Computed values

1. ScMn6GaGe5 in P-6m2, No. 187, neutral V(Ge) (site 1 of 4), 39 atoms per supercell, pure elements as reference: DFT (PBEsol) formation energy 3.38 eV
2. Sc4RhPd2In in R-3m, No. 166, neutral In(Pd), 32 atoms per supercell, pure elements as reference: DFT (PBEsol) formation energy 0.99 eV